crystal	space group	functional	remark	result
monoclinic Pb4Se2STe	Cm	hybrid DFT (HSE06)	-	ω_max(Γ) of the simulation cell 169.9 cm⁻¹; mixing enthalpy with respect to C2/m Pb4S3Te and C2/m Pb4Se3Te 0.702 meV per atom
cubic B4SbAs3	P-43m	DFT (r2SCAN)	-	ω_max(Γ) of the simulation cell 750.1 cm⁻¹; mixing enthalpy with respect to F-43m BAs and F-43m BSb 57.19 meV per atom
KNaZrCl6	I-4	DFT (r2SCAN)	-	ω_max(Γ) of the simulation cell 327.4 cm⁻¹
orthorhombic GaFeRhCo	Pmmm	MACE-MPA-0 (machine-learned potential)	-	ω_max(Γ) of the simulation cell 277.3 cm⁻¹; mixing enthalpy with respect to P4/mmm Co2FeGa and P4/mmm Rh2FeGa 26.89 meV per atom
monoclinic BiSb3S4F4	Pm	rVV10	-	ω_max(Γ) of the simulation cell 324.8 cm⁻¹
orthorhombic AgNi4	Immm	SevenNet-l3i5 (machine-learned potential)	doubtful: it relaxed to a cell whose proportions differ from the given one's by over 8%	ω_max(Γ) of the simulation cell 273.4 cm⁻¹
orthorhombic MnCoScGe2	F222	MACE-MPA-0 (machine-learned potential)	-	ω_max(Γ) of the simulation cell 298.4 cm⁻¹
monoclinic PdTlKClBr3	Pm	hybrid DFT (HSE06)	-	ω_max(Γ) of the simulation cell 300.4 cm⁻¹; mixing enthalpy with respect to Amm2 Tl2PdClBr3 and Amm2 K2PdClBr3 0.662 meV per atom